Computed values

With r²SCAN+U+rVV10, we obtain for CuAlO(AsO4) (P21/m) a G-modulus of 32 GPa and a Young's modulus E of 79 GPa.

Calculations on SSc$_{2}$Se$_{2}$ (Fddd, No. 70) with r2SCAN yield a G-modulus of 37 GPa and a Young's modulus E of 91 GPa.